crystal; symmetry; system; functional; remark; result; experiment
monoclinic AgBSe2; C2/c; -; DFT-PBEsol; -; ΔEf 0.0 eV atom⁻¹; -
rhombohedral ordered Cd0.2Hg0.4Zn0.4S; R3m; pressurized to 8 GPa; DFT-r2SCAN; -; me* 0.13 m0; -
trigonal RbHgTlCl6; P312; keeping the CsHgTlCl6 lattice; TASK; -; me* 2.16 m0; -
triclinic C20H10N2; P-1; -; r2SCAN+D3(BJ); -; me* 3.05 m0; -
orthorhombic Nb2MoIr3Co6; Pmmm; -1.2% equibiaxial strain in (001); PET-OMat-S (machine-learned potential); -; volume 13 Å^3/atom; -
orthorhombic ZnSiN2; Pna21; +4.5% shear strain between [001] and [100]; CHGNet 0.3.0 (machine-learned potential); -; "strain energy 4.240 meV atom⁻¹; τ_shear 2.818 GPa"; -
monoclinic VZnCd2Pb3; C2/m; -; vdW-DF2; not the ground state; magnetization M 0.3 Bohr magnetons per atom; -
Li2HgSiS3Se; Cm; Cm order with 50% unlike pairs; OFR2; doubtful: it includes the strain energy of another functional's geometry; energy relative to the Cm ordering with 67% unlike pairs 11.45 meV atom⁻¹; -
CrB; Cmcm; -; optB88-vdW; -; "DOS near EF (about ±0.2 eV) 0.661 states/eV per atom; mean carrier speed at the Fermi energy 3.407 10⁵ m/s"; -
Pb7Se3Te4; R-3m; -; DFT-HSE06; -; computed lowest direct band-gap energy E_dir 1.035 eV; -
monoclinic CaCd2S3; C2/m; keeping the CaMg2S3 lattice; DFT-PBEsol; -; "average nearest-neighbour interatomic distance 2.638 Å; Cd-site bond length averaged over the 6 nearest neighbours 2.647 Å"; -
hexagonal Zr6NiGe2; P-62m; -; DFT-PBEsol; -; ΔEf -0.6 eV atom⁻¹; -
monoclinic ordered PbCd3Se3.5S0.5; Cm; -; DFT-HSE06; -; volume 25 Å^3/atom; -
Si2H4O2SSe; Pc; -; r2SCAN+D3(BJ); doubtful; me* 2.08 m0; -
L12 Fe3Pt; -; -; r2SCAN+SOC; -; "maximum spin magnetic moment on a single atom 3.054 Bohr magnetons; maximum on-site orbital magnetic moment (absolute value) 0.087 Bohr magnetons"; ordered moment 2.7 μB (ordered fcc, for Fe)
hexagonal Y3PdIn5; P-62m; +1.5% [1-100] uniaxial strain; DFT-HSE06; -; computed energy gap 0.0 eV; -
monoclinic Hf2ZrVMn2Si4; Cm; uniaxial [010] strain of +2.4%, laterally clamped; DFT-r2SCAN; -; "strain energy 7.106 meV atom⁻¹; σ_uniaxial (tensile > 0) 6.026 GPa"; -
Ruddlesden-Popper Ba2ZrO4; -; +3% [001] uniaxial strain; HSEsol; -; "photon energy at which the absorption coefficient reaches 10 μm⁻¹ 5.523 eV; reflectance at 589 nm 11.22 %; refractive index at 589 nm 2.007; extinction coefficient k at 589 nm 0.000; refractive index at 193 nm 2.690; extinction coefficient k at 193 nm 0.794"; -
AlS; P63/mmc; -; AK13; -; me* 0.70 m0; -
PbSiGe2; Amm2; +0.8% uniaxial strain along [100]; DFT-PBEsol; -; volume 26 Å^3/atom; -
monoclinic Rb2TlTb3S6; C2/m; pressurized to 1 GPa; DFT-r2SCAN; -; magnetization M 1.5 Bohr magnetons per atom; -
rhombohedral MgReF6; R-3; pressurized to 10 GPa; TASK; -; magnetization M 0.4 Bohr magnetons per atom; -
zinc-blende MgTe; -; -4.5% [111] uniaxial strain; TASK; -; median of the optical transition energies 7.182 eV; -
monoclinic C3H9ClGe; P2_1/m; pressurized to 4 GPa; PET-MAD-S 1.6+D3(BJ) (machine-learned potential); -; volume 8 Å^3/atom; -
monoclinic Li2GeSe3; Cc; -; DFT-PBEsol; -; computed energy gap 1.7 eV; -
orthorhombic PbSnTe2; Pmmm; -; DFT-HSE06; -; ΔEf -0.4 eV atom⁻¹; -
trigonal Ba3Mn2FeO9; P3m1; +1.5% equibiaxial strain in (0001); r2SCAN+rVV10; doubtful: the smearing may have much effect on the result; magnetization M 0.3 Bohr magnetons per atom; -
orthorhombic Cu3ZnAl2; Imma; -; DFT-r2SCAN; -; DOS near EF (about ±0.4 eV) 0.175 states/eV per atom; -
Cu2FeAlO4; P312; -; DFT-PBEsol; doubtful: the cell isn't fully relaxed; magnetization M 0.2 Bohr magnetons per atom; -
orthorhombic Na4AuH3; Fmmm; -; r2SCAN50; -; computed lowest direct band-gap energy E_dir 3.761 eV; -
rhombohedral Al5NPAs3; R3m; -; optPBE-vdW; -; volume 20 Å^3/atom; -
tetragonal TiRh4Al5; P4/mmm; -; DFT (LDA); -; DOS near EF (about ±0.2 eV) 0.330 states/eV per atom; -